crystal; symmetry; system; theory; result
SrLaMgTaO6; Pc; (010) surface, ending in O over O and La; r2SCAN meta-GGA; outer atoms move out from slab middle (O) -0.31 Å
Rb3AuPb4; Pmmn, orthorhombic; (100) slab, top layer Pb, then Rb3AuPb2; r2SCAN meta-GGA; outer atoms move out from slab middle (Pb) -0.09 Å
chalcostibite-type CuSbSe2; -; (001) slab, top layer CuSe, then Se; r2SCAN+rVV10; "outer atoms move out from slab middle (Cu) -0.93 Å; outer atoms move out from slab middle (Se) 0.07 Å"
PtB; I4/mmm, tetragonal; (001) slab, top layer B, then 2 Pt; r2SCAN meta-GGA; outer atoms move out from slab middle (B) -0.13 Å
K2Na3SiP3; Pnma; (001) surface, ending in Na over P; r2SCAN+rVV10; outer atoms move out from slab middle (Na) 0.04 Å
Cu6Sn5; C2/c; (510) surface, ending in CuSn3 over 2 Sn; r2SCAN meta-GGA; "outer atoms move out from slab middle (Cu) -0.23 Å; outer atoms move out from slab middle (Sn) 0.01 Å"
C14H14Cl2N4Zn; P21; (100) surface, ending in H (out of CH2) over H (out of NH), H, half a plane of C, C, N (out of NH), Cl, CH (out of CH2) and CH3; r2SCAN+rVV10; outer atoms move out from slab middle (H) 0.07 Å
MnV4Se8; F-43m, cubic; (110) slab, top layer Se (out of VSe), then a half layer of Se, V (out of VSe) and MnV2Se4; r2SCAN meta-GGA; outer atoms move out from slab middle (Se) 0.15 Å
CaAl2Ge2; P-3m1, trigonal; (10-10) slab, top layer a half layer of Ca, then AlGe; r2SCAN meta-GGA; outer atoms move out from slab middle (Ca) -0.25 Å
SrBiS2F; P4/nmm; (112) surface, ending in SrS over Bi; r2SCAN+rVV10; "outer atoms move out from slab middle (S) -0.09 Å; outer atoms move out from slab middle (Sr) -0.32 Å"
TiFePt2; I4/mmm, tetragonal; (001) slab, top layer a half layer of Pt, then TiFe; r2SCAN meta-GGA; outer atoms move out from slab middle (Pt) -0.22 Å
Nb5Ni4P4; I4/m, tetragonal; (100) slab, top layer P, then Nb; r2SCAN meta-GGA; outer atoms move out from slab middle (P) -0.05 Å
Ho2Al3Si2; C2/m, monoclinic; (010) slab, top layer Ho2Al3Si2, then Ho2Al3Si2; r2SCAN meta-GGA; "outer atoms move out from slab middle (Si) 0.14 Å; outer atoms move out from slab middle (Ho) 0.01 Å"
Ba8AgN2; C2/m, monoclinic; (110) slab, top layer Ba, then Ba and N; r2SCAN+rVV10; outer atoms move out from slab middle (Ba) -0.19 Å
HgCdO2; R-3m, rhombohedral; (01-12) slab, top layer O, then HgCd; r2SCAN meta-GGA; outer atoms move out from slab middle (O) -0.12 Å
Sr3MnSi2O8; P-3m1, trigonal; (0001) slab, top layer O, then a half layer of Sr and Si; r2SCAN+U; outer atoms move out from slab middle (O) -0.11 Å
monoclinic K2SnCl6; -; (011) slab, top layer KCl, then 4 Cl; r2SCAN+rVV10; "outer atoms move out from slab middle (Cl) -0.17 Å; outer atoms move out from slab middle (K) -0.52 Å"
NiPdO3; R-3, rhombohedral; (0001) slab, top layer Ni, then 3 O; r2SCAN+U; outer atoms move out from slab middle (Ni) -0.44 Å
Mo2N; Pbcn; (100) surface, ending in half a plane of N over 2 Mo; r2SCAN meta-GGA; outer atoms move out from slab middle (N) -0.28 Å
Y5Pd4Si6; Immm, orthorhombic; (001) slab, top layer Y, then 2 Pd; r2SCAN meta-GGA; outer atoms move out from slab middle (Y) -0.03 Å
Ca(H2SO4)2(HSO4)2; P-1; (001) surface, ending in HO over O; r2SCAN+rVV10; "outer atoms move out from slab middle (H) -0.08 Å; outer atoms move out from slab middle (O) -0.06 Å"
rock-salt RhH; -; (110) slab, top layer RhH, then RhH; r2SCAN meta-GGA; "outer atoms move out from slab middle (Rh) -0.12 Å; outer atoms move out from slab middle (H) -0.10 Å"
calcium ferrite-type CaAl2O4; Pnma; (100) surface, ending in Ca over O; r2SCAN meta-GGA; outer atoms move out from slab middle (Ca) -0.17 Å
PdGe2; Fm-3m; (111) surface, ending in Ge over Pd; r2SCAN meta-GGA; outer atoms move out from slab middle (Ge) -0.12 Å
Sb2Se3; C2/m; (100) surface, ending in Se over Sb; r2SCAN+rVV10; outer atoms move out from slab middle (Se) 0.02 Å
Ni3Sn; Pmmn, orthorhombic; (100) slab, top layer Ni3Sn, then Ni3Sn; r2SCAN meta-GGA; "outer atoms move out from slab middle (Ni) -0.07 Å; outer atoms move out from slab middle (Sn) 0.16 Å"
Er3CuSiS7; P63; (11-20) surface, ending in Er over ErS; r2SCAN meta-GGA; outer atoms move out from slab middle (Er) -0.38 Å
GdAl2Si2; P-3m1, trigonal; (10-10) slab, top layer a half layer of Gd, then AlSi; r2SCAN meta-GGA; outer atoms move out from slab middle (Gd) -0.29 Å
V3GeN; Cmcm, orthorhombic; (010) slab, top layer Ge, then 2 V; r2SCAN meta-GGA; outer atoms move out from slab middle (Ge) -0.02 Å
CuIn; P6/mmm; (0001) surface, ending in half a plane of In over Cu3In; r2SCAN meta-GGA; outer atoms move out from slab middle (In) -0.03 Å
CoPd3; P4/mmm, tetragonal; (102) slab, top layer Pd, then CoPd; r2SCAN meta-GGA; outer atoms move out from slab middle (Pd) -0.01 Å
Y5MgCu4; P4/mmm, tetragonal; (101) slab, top layer Cu, then Y and Cu; r2SCAN meta-GGA; outer atoms move out from slab middle (Cu) -0.22 Å